Computed values

Compound; Space group; Method; Solar absorptance of a flat surface [%]; −ε′/ε″ (555 nm); R at 555 nm [%]; Light transmittance τv of a layer of thickness 10 nm under daylight illumination [%]; Reflectance difference between polarizations at 555 nm [points]; ωp,mid/ωp,max (principal values)
tetragonal Ca1 Hg1 Na2; P4mm, tetragonal; r2SCAN+rVV10; 17; 2.51; 79; 63; 4; 0.94